Calculated properties

1. filled skutterudite Pt4LaGe12: r2SCAN formation energy -0.4 eV per atom